Calculated properties

According to PBEsol+U, cubic CrMg6LiO8 in Fm-3m has a pressure coefficient of the mean refractive index of -1.32 10⁻³ per GPa, a largest stress-optical coefficient of 3.10 per TPa, a maximum acousto-optic figure of merit M2 for longitudinal waves of 0.59 10⁻¹⁵ s³/kg and a Brillouin figure (n⁷p²/ρv)_max of 0.8 10⁻⁹ m² s/kg.